| Formula | Case | Theory | Remark | Bulk-normalized polar displacement at the slab center (component along the bulk polarization) [%] | Modulus of the in-plane polar displacement u_IP (cations relative to anions, slab centre) [Å] | Unsigned cation–anion polar displacement along the film normal at mid-thickness [Å] |
|---|---|---|---|---|---|---|
| free-standing (010) slab of polar orthorhombic (Pca21) ZrO2 with 6 cation layers | c as the polar axis, uptake of 4 H2O per surface in a 27 Å² cell | r2SCAN+rVV10 | not checked against measurements | 109 | 0.315 | 0.000 |